Simulation summary

When the decomposition of surface-bound CH3C to surface-bound CH2C and hydrogen adatom on Ir(211) is calculated with r²SCAN+rVV10//rev-vdW-DF2 (remark: not checked against measurements), the ΔE_rxn (species adsorbed separately) is -0.29 eV. We ran HSE06-D3(BJ)//r²SCAN+rVV10 on the reaction GaCH3(g) + NH2* → NH(GaH(CH3))* (insertion in a surface bond) at a surface Al atom on H-passivated AlN(0001), except at the reaction site (H on three top atoms in four, a neighbouring Al bears H, 1.00 nm² cell) (remark: not checked against measurements; the surface rearranged as it relaxed) and found that its E_rxn (product vs. separated reactants) is -2.27 eV. When the reaction CHNC(CH3)NC* → CNC(CH3)NC* + H* on Ni(111) is calculated with RPBE//rev-vdW-DF2 (remark: not checked against measurements), the ΔE_rxn (species adsorbed separately) is -0.85 eV. When splitting of CH2C(C)CH2* into co-products CH2CC* and CH2* on the (10-11) face of ruthenium is calculated with r²SCAN+rVV10//rev-vdW-DF2 (remark: not checked against measurements), the ΔE_rxn (species adsorbed separately) is -0.15 eV. We ran r²SCAN on r²SCAN+rVV10 geometries on the reaction Si-CH3 + CH3OH → Si-OCH3 + CH4 of one molecule with one Si-CH3 bond in a-SiCN:H with 39 at.% H (modeled as Si36N22C28H54) (at one 1.86 Å bond picked for a low product, with the attacked Si bonded to 1 H, 2 N and 1 C, and the leaving C to 3 H and 1 Si at angles of 105°, 107° and 120° to the bond) (remark: the same calculation in r2SCAN+rVV10 missed its lab check on reaction energies; the glass is a bond-switching model) and found that its reaction energy ΔE (from the isolated molecule and bare glass, byproduct released as gas, negative if favorable) is -1.47 eV. We ran r²SCAN+rVV10//rev-vdW-DF2 on the reaction Mo(PhEt)* + O* → Mo(cyclo[C(CHCH3)CHCHCHCHCH])* + OH* on Mo(321) (PhEt: ethylbenzene) (remark: this method puts whole depositions too far uphill) and found that its ΔE_rxn (species adsorbed separately) is 0.22 eV. We ran RPBE//r²SCAN+rVV10 on the etch step F2(g) → F (near the surface, with no covalent bond to it) + F (on 1 B) (F2 breaking its F-F bond) on monolayer h-BN (1.35 nm² cell) (remark: not checked against measurements; a structure isn't fully relaxed) and found that its energy of reaction (infinitely separated reactants to product) is -0.06 eV. When the reaction SiClCH3* → SiCH3* + Cl* on Si-terminated hexagonal MoSi2(10-11) is calculated with rev-vdW-DF2 (remark: not checked against measurements), the ΔE_rxn (species adsorbed separately) is -0.48 eV. We ran RPBE//r²SCAN+rVV10 on the reaction SiH3(nBu) → C4H11Si* + H* (by C-H scission; SiH3(nBu) = butylsilane) on bare Cu(111) (0.88 nm² cell) (remark: not checked against measurements) and found that its reaction energy to the adsorbed products relative to the separated reactants (annealed surface) is 1.73 eV. When the reaction Si-C + HF → Si-F + H-C of one molecule with one Si-C bond in amorphous silicon oxycarbide with 9% C and no H (modelled as Si42C10O64) (at one 1.98 Å bond picked for a low product, with the attacked Si bonded to 3 O and 1 C, and the leaving C to 4 Si at angles of 108°, 108° and 120° to the bond) is calculated with PBE0-D3(BJ) on r²SCAN+rVV10 geometries (remark: the same calculation in r2SCAN+rVV10 missed its lab check on reaction energies; the glass is a bond-switching model), the ΔE_rxn (vs. free molecule + empty glass, negative = favourable) is -2.43 eV. When the etch step F2(g) → F (on 1 Mg and 1 O) + F (on 1 Mg) (F2 breaking its F-F bond) on unpassivated MgO(100) surface (1.41 nm² cell) is calculated with rev-vdW-DF2//r²SCAN+rVV10 (remark: not checked against measurements), the energy of reaction (infinitely separated reactants to product) is -1.48 eV. When the reaction H* + H* → H2(g) (recombinative desorption) at neighbouring atoms of two dimers in one row (Si-H and Si-H) on hydrogen-covered silicon (001)-2×1 surface with its in-plane lattice parameter changed by −1.5% (2.29 nm² cell) is calculated with ωB97M-V//r²SCAN+rVV10 (remark: not checked against measurements), the energy of reaction to the separated products is 2.74 eV, the reaction energy to the adsorbed products, before desorption is 2.69 eV and the ΔE_des of the gaseous product is 0.05 eV. We ran rev-vdW-DF2 on the decomposition of chemisorbed or physisorbed IrH(PF3)4 to surface-bound Ir(PF3)4 and H on Al/Ir-terminated IrAl(110) (remark: this method puts whole depositions too far uphill) and found that its ΔE_rxn (species adsorbed separately) is -1.20 eV. We ran rev-vdW-DF2//r²SCAN+rVV10 on the reaction [C4H10O3Si]H* + HfCp(NMe2)3 → [C4H10O3Si]Hf(C5H5)(NMe2)2* + HNMe2 (HfCp(NMe2)3 = (cyclopentadienyl)tris(dimethylamido)hafnium) at a full inhibitor layer of butyltrihydroxysilane (bound by Si(nBu)(OH)3 + NH2* → SiC4H11O3* + NH3; 3.4 per nm²) on amorphous Si3N4 with 4.3 NH2 and 4.3 NH per 100 Å² of surface (1.16 nm² cell) (remark: not checked against measurements; its edge-sharing tetrahedra may be unusually reactive; one patch of a glass that a learned potential made; the separated products may be too high; the slab has a lower form) and found that its energy of the separated products relative to the separated reactants is -0.41 eV. We ran r²SCAN+rVV10//rev-vdW-DF2 on the fragmentation of adsorbed AlH(CH3)2I into AlH(CH3)I and CH3 adspecies on Al-terminated Al3Ta(110) (remark: this method puts whole depositions too far uphill) and found that its ΔE_rxn (species adsorbed separately) is -0.45 eV. We ran RPBE//rev-vdW-DF2 on the reaction H2* → 2 H* on Ni/Si-terminated NiSi(111) precovered with 5.2 H per nm² (1.16 nm² cell) (remark: not checked against measurements; the layer rearranges into a higher form than its reference, and a lower one may exist; the search may have missed a lower arrangement of the layer) and found that its ΔE_rxn (species adsorbed separately) is 0.08 eV. We ran r²SCAN+rVV10 on the reaction [C4H9S]* + HfCl4 → Cl* + [C4H9S]HfCl3 at a full inhibitor layer of butanethiol (bound by BuSH + OH* → C4H9S* + H2O; 5.6 per nm²), less one molecule per cell, on Cu2O(100) with bridging OH at an areal density of 5.6/nm², standing in for copper's native oxide (1.43 nm² cell) (remark: not checked against measurements) and found that its energy of the separated products relative to the separated reactants is 1.28 eV. We ran RPBE//r²SCAN+rVV10 on the etch step CHF3(g) → CHF2 (on 1 O and 2 Sr) + F (on 4 Sr and 1 Ti) (CHF3 breaking its C-F bond) on bare tetragonal SrTiO3(001), SrO-ended (1.21 nm² cell) (remark: not checked against measurements) and found that its product energy with respect to the separated reactants is -2.73 eV. When the reaction Si-O + HCl → Si-Cl + H-O of one molecule with one Si-O bond in Si2N2O glass (at one 1.63 Å bond picked for a low transition state, with the attacked Si bonded to 3 O and 1 N, and the leaving O to 2 Si at an angle of 122° to the bond) is calculated with r²SCAN on r²SCAN+rVV10 geometries (remark: the same calculation in r2SCAN+rVV10 missed its lab check on reaction energies; a learned potential made the glass; the attacked bond doesn't fully break), the ΔE_rxn (vs. free molecule + empty glass, negative = favourable) is 0.38 eV. When the reaction [C2H5O]* + MoCl5 → Cl* + [C2H5O]MoCl4 at a full inhibitor layer of ethanol (bound by EtOH → C2H5O* + ½ H2; 6.7 per nm²) on pristine W(110) (1.48 nm² cell) is calculated with r²SCAN+rVV10 (remark: not checked against measurements; other bonds change too), the reaction energy from the separated reactants to the adsorbed products is -2.06 eV. We ran optB88-vdW//rev-vdW-DF2 on the fragmentation of adsorbed SiHCH3 into CH3 and SiH adspecies on Si-terminated Mo3Si(110) (remark: not checked against measurements) and found that its ΔE_rxn (species adsorbed separately) is 0.34 eV. We ran rev-vdW-DF2 on the surface reaction RhH(CO)4(ads) + H(ads) → Rh(CO)4(ads) + H2(ads) on Rh(111) (remark: this method puts whole depositions too far uphill; a bond is so stretched that an adsorbate may be little more than its pieces; a ligand is bound by another atom than usual) and found that its ΔE_rxn (species adsorbed separately) is -0.30 eV. We ran RPBE//rev-vdW-DF2 on the fragmentation of adsorbed SiH3SiH2SiH2 into SiH3SiH2 and SiH2 adspecies on Si-terminated NbSi2(10-12) (remark: not checked against measurements) and found that its ΔE_rxn (species adsorbed separately) is -0.53 eV. We ran optB88-vdW//rev-vdW-DF2 on the reaction AlH2(hfac)* → AlH(hfac)* + H* on Al-terminated θ-CuAl2(001) (hfac: hexafluoroacetylacetonate) (remark: this method puts whole depositions too far uphill) and found that its ΔE_rxn (species adsorbed separately) is 0.01 eV. When the reaction Zn (adatom) + Ga (top layer) → Zn (top layer) + Ga (adatom) (an adatom's exchange into the top layer) on bare GaAs(110) (1.35 nm² cell) is calculated with RPBE//r²SCAN+rVV10 (remark: not checked against measurements), the energy of the products relative to the reactants is 0.15 eV. We ran r²SCAN+rVV10 on the etch step *NH + HCl(g) → Cl (on 1 Ga) + *NH-H (HCl splitting its H-Cl bond) on GaN(10-10), with one NH2 on each top Ga and one H on each top N (0.99 nm² cell) (remark: not checked against measurements) and found that its energy of reaction (infinitely separated reactants to product) is 0.87 eV. We ran HSE06-D3(BJ)//r²SCAN+rVV10 on the reaction FC6H4NH2 → C6H5FN* + H* (by N-H scission, opening one of the surface's Si-O bonds) on amorphous SiO2 film surface with an areal OH density of 4.1/nm² (1.45 nm² cell) (remark: not checked against measurements; one patch of a glass that a learned potential made; the slab has a lower form) and found that its reaction energy to the adsorbed products relative to the separated reactants (annealed surface) is -0.47 eV. When the reaction O-H* + HfCpCl3 → O-HfCl3* + CpH (HfCpCl3 = trichloro(cyclopentadienyl)hafnium) on amorphous TiO2 with 4.1 OH per nm² (1.46 nm² cell) is calculated with optB88-vdW//r²SCAN+rVV10 (remark: not checked against measurements; one patch of a glass that a learned potential made), the reaction energy from the separated reactants to the adsorbed products is -1.22 eV, the energy of the separated products relative to the separated reactants is -0.61 eV and the gaseous product desorption energy is 0.60 eV. When the splitting of adsorbed SiBrI3 into adsorbed SiBrI2 and one iodine adatom on the silicon-terminated (210) face of TiSi (axis lengths b < c < a) is calculated with optB88-vdW//rev-vdW-DF2 (remark: not checked against measurements; an adsorbate has partly split), the ΔE_rxn (species adsorbed separately) is -0.74 eV. We ran RPBE//rev-vdW-DF2 on the elementary step CCCCC* → CCCC* + C* on NiAl(110) with mixed Al/Ni termination (remark: not checked against measurements) and found that its ΔE_rxn (species adsorbed separately) is 0.58 eV. When the reaction Rh(acac)* → Rh* + acac* on Si-terminated MnP-type RhSi(011) (axes b < a < c) (acac: acetylacetonate) is calculated with r²SCAN+rVV10//rev-vdW-DF2 (remark: this method puts whole depositions too far uphill), the ΔE_rxn (species adsorbed separately) is 0.84 eV. We ran optB88-vdW//rev-vdW-DF2 on PO_ads → O_ads + P_ads on NiSi2(111), Si-terminated (remark: not checked against measurements) and found that its ΔE_rxn (species adsorbed separately) is 0.08 eV.